First-principles data

Sb substituting for S (site 1 of 5) in HfSn2S5Se [P3m1] (5% Sb) was studied in PBE (remark: doubtful: the moment doesn't fit the electron count, so bands are partly filled on this k-mesh), where its cell spin magnetic moment equals 0.556 Bohr magnetons and its maximum site-projected spin moment equals 0.259 Bohr magnetons.
Germanium-site antimony in monoclinic GeSi2N4 [Cc] (1 in every 4 substituted) was studied in r2SCAN, where its cell spin magnetic moment equals 1 Bohr magnetons and its maximum site-projected spin moment equals 0.191 Bohr magnetons.
Within HSE03, Bi substituting for Si in β-Si3N4 [P63/m] (1 in 12) (remark: doubtful) is found to have a cell spin magnetic moment of 0.000 Bohr magnetons and a maximum site-projected spin moment of 0.000 Bohr magnetons.
Within PBEsol, a neutral O vacancy (site 4 of 5) in BaTiO3 [C2221] (30-atom cell) (remark: doubtful: the moment doesn't fit the electron count, so bands are partly filled on this k-mesh) is found to have a cell spin magnetic moment of 0.877 Bohr magnetons and a maximum site-projected spin moment of 0.123 Bohr magnetons.
Within PBE+D3, cadmium-site antimony in tetragonal CdZnTe2 [P-4m2] (1 in every 8 substituted) (remark: doubtful) is found to have a cell spin magnetic moment of 0.244 Bohr magnetons and a maximum site-projected spin moment of 0.050 Bohr magnetons.
A neutral missing cadmium atom in spinel CdGa2O4 [Fd-3m] (calculated in a cell of 28 atoms) was studied in PBE, where its cell spin magnetic moment equals 2 Bohr magnetons and its maximum site-projected spin moment equals 0.431 Bohr magnetons.
Indium-site cadmium in monoclinic InGaAl2O6 [Cm] (with 25% cadmium) was studied in r2SCAN+D4, where its cell spin magnetic moment equals 1 Bohr magnetons and its maximum site-projected spin moment equals 0.135 Bohr magnetons.
A substitutional phosphorus impurity in a sheet of C (1 in every 32 substituted) was studied in WC, where its cell spin magnetic moment equals 0.961 Bohr magnetons and its maximum site-projected spin moment equals 0.053 Bohr magnetons.
Within RPBE, oxygen-site phosphorus (site 6 of 6) in orthorhombic HfZr3O8 [Pmm2] (1 in every 16 substituted) (remark: doubtful: the moment doesn't fit the electron count, so bands are partly filled on this k-mesh) is found to have a cell spin magnetic moment of 0.778 Bohr magnetons and a maximum site-projected spin moment of 0.189 Bohr magnetons.
A neutral Sn vacancy in Ba2TiSnO6 [Amm2] (40-atom cell) was studied in LDA, where its cell spin magnetic moment equals 3.994 Bohr magnetons and its maximum site-projected spin moment equals 0.276 Bohr magnetons.
Within PBE+rVV10L, the neutral nitrogen self-interstitial in layered hexagonal AlN [P63/mmc] (calculated in a cell of 48 atoms) is found to have a cell spin magnetic moment of 1 Bohr magnetons and a maximum site-projected spin moment of 0.246 Bohr magnetons.
Silicon-site aluminum in monoclinic MgSiO3 [C2/m] (with 16.7% aluminum) was studied in PBE, where its cell spin magnetic moment equals 1 Bohr magnetons and its maximum site-projected spin moment equals 0.440 Bohr magnetons.
Bi substituting for Ca (next to 2 Se and 4 Te) in Ca4Te3Se [Pm-3m] (12.5% Bi) was studied in PBEsol (remark: doubtful), where its cell spin magnetic moment equals 0.352 Bohr magnetons and its maximum site-projected spin moment equals 0.089 Bohr magnetons.
Within PBEsol, a neutral missing aluminum atom in orthorhombic MgGaAlO4 [Imma] (calculated in a cell of 28 atoms) is found to have a cell spin magnetic moment of 3.001 Bohr magnetons and a maximum site-projected spin moment of 0.393 Bohr magnetons.
Within r2SCAN, indium-site germanium (site 3 of 3) in rhombohedral In3AlO6 [R3] (with 16.7% germanium) (remark: doubtful) is found to have a cell spin magnetic moment of 0.093 Bohr magnetons and a maximum site-projected spin moment of 0.040 Bohr magnetons.
Chromium-site lead in monoclinic CuCrO2 [C2/m] (1 in every 8 substituted) was studied in PBE+U, where its cell spin magnetic moment equals 2 Bohr magnetons and its maximum site-projected spin moment equals 2.814 Bohr magnetons.